First-principles data

r2SCAN meta-GGA run on KNaSn2I6 [R3] finished: volume = 43 Å³ per atom
DFT (PBEsol) run on Li3Pd2 [R-3m] finished: resistivity at 300 K of a square wire 8 nm wide = 7.2 μΩ cm